Computed values

| compound | space group | case | theory | remark | result |
|---|---|---|---|---|---|
| cubic AuTi3H3 | Pm-3n | neutral antisite Ti on the Au sublattice (TiAu), 28 atoms/cell | v2-sregTM | - | density of states within about 0.4 eV of the Fermi energy 0.521 states/eV per atom |
| rhombohedral NbCrCN | R3m | neutral antisite Cr on the Nb sublattice (CrNb), 28 atoms/cell | GGA-PBEsol | doubtful | density of states within about 0.4 eV of the Fermi energy 0.517 states/eV per atom; spin polarization P close to the Fermi level 23.48 %; total spin magnetic moment of the cell 11.84 μ_B; maximum spin magnetic moment on a single atom 1.889 μ_B |
| Sc8As4S3 | C2/m | Ti substituting for Sc (next to 2 As and 3 S), 1 in 16 | MS-PBEl | - | density of states within about 0.4 eV of the Fermi energy 0.415 states/eV per atom |
| rhombohedral Zr4ScSe8 | R-3m | - | r²SCAN+SOC | - | density of states within about 0.4 eV of the Fermi energy 0.418 states/eV per atom |
| tetragonal GaNi14V | P4/mmm | neutral Ni-site vacancy (v_Ni) (site 3 of 5), 32 atoms/cell | N12 | - | density of states within about 0.4 eV of the Fermi energy 1.465 states/eV per atom; spin polarization P close to the Fermi level -27.34 %; total spin magnetic moment of the cell 7.505 μ_B; maximum spin magnetic moment on a single atom 0.564 μ_B |
| Ge5Si2C9 | P1 | - | r²SCAN+SOC | - | density of states within about 0.4 eV of the Fermi energy 0.154 states/eV per atom |
| gamma-Nb4N3 | - | Se-for-N substitution (SeN) (site 1 of 2), 1/15 substitution | GGA-PBEsol | - | density of states within about 0.4 eV of the Fermi energy 0.425 states/eV per atom |
| Hf6BGe2 | P31m | neutral Hf vacancy (11-fold site), 27-atom cell | SCAN+rVV10 | - | density of states within about 0.4 eV of the Fermi energy 0.713 states/eV per atom |
| CaY6Se8 | Fm-3m | S substituting for Se (5-fold site), 6.25% S | GGA-PBEsol | doubtful | density of states within about 0.4 eV of the Fermi energy 0.333 states/eV per atom |
| BaMnCoP2 | I-4m2 | - | SOGGA11 | - | density of states within about 0.4 eV of the Fermi energy 0.727 states/eV per atom |
| tetragonal Sc4La2Ge3O2 | I4/mmm | Se-for-O substitution (SeO), 1/6 substitution | r²SCAN | - | density of states within about 0.4 eV of the Fermi energy 0.586 states/eV per atom |
| tetragonal AuTi | P4/mmm | neutral H in an interstitial position (H_i), 32 atoms/cell | GGA-PBEsol | - | density of states within about 0.4 eV of the Fermi energy 1.145 states/eV per atom |
| orthorhombic Sn2CuAu8 | Immm | neutral C in an interstitial position (C_i), 33 atoms/cell | HSE | - | density of states within about 0.4 eV of the Fermi energy 0.246 states/eV per atom |
| tetragonal Hf4N5 | I4/m | neutral N-site vacancy (VN) (4-fold site), 36 atoms/cell | r²SCAN | - | density of states within about 0.4 eV of the Fermi energy 0.236 states/eV per atom |
| Sn4S3Se4Te | R3m | neutral S vacancy, 24-atom cell | GGA-PBEsol | - | density of states within about 0.4 eV of the Fermi energy 0.211 states/eV per atom |
| Mn4AuSiC2 | P-6m2 | neutral Si-on-Au antisite, 32-atom cell | GGA-PBEsol | - | density of states within about 0.4 eV of the Fermi energy 0.722 states/eV per atom; spin polarization P close to the Fermi level -17.85 %; total spin magnetic moment of the cell 28.1 μ_B; maximum spin magnetic moment on a single atom 2.080 μ_B |